Simulation summary

diamond cubic Si, Mg_i center, q = +2 by HSE06 → distance between Mg and its 4 nearest Si neighbours 2.49 angstrom, Mg–Si stretching force constant for the 4 nearest Si neighbors 5.3 eV/Å², Mg–Si distance (5th to 10th nearest Si atoms) 2.77 angstrom, k_stretch(Mg–Si) for the 5th–10th nearest Si 2.1 eV/Å²
zinc blende GeSi (space group F-43m), Mg_Ge center, chemically ordered model, uncharged defect, 2 unpaired e⁻ by PBEsol (remark: rough, as its electronic state depends on the k-points) → distance between Mg and its 3 nearest Si neighbours 2.53 angstrom, Mg–Si stretching force constant for the 3 nearest Si neighbors 4.8 eV/Å², distance between Mg and its 4th closest Si neighbour 2.55 angstrom, k_stretch(Mg–Si) for the 4th nearest Si 5.2 eV/Å²